Simulation summary

crystal & space group & system & theory & remark & result \\
\hline
TlIBr$_{6}$ & P-1 & - & DFT-PBEsol & - & volume 35.5 Å^3/atom \\
CoBiS$_{3}$ & C2/m & - & DFT (LDA) & doubtful: the gap is so narrow that the bands may be crossed or inverted & calculated direct gap E$_{g}$,dir 0.180 eV \\
Ca$_{2}$ZrSnO$_{6}$ & Pmm2 & keeping the Pb$_{2}$ZrSnO$_{6}$ lattice & GW (G₀W₀@PBEsol) & - & calculated direct gap E$_{g}$,dir 4.528 eV \\
Zn$_{8}$Sn & I4/mmm & - & DFT (r2SCAN) & doubtful: the cell is unstable against strain in DFT & single-crystal elastic constant C11 71.14 GPa; single-crystal elastic constant C12 121.4 GPa; single-crystal elastic constant C13 44.25 GPa; single-crystal elastic constant C33 137.4 GPa; single-crystal elastic constant C44 -10.36 GPa \\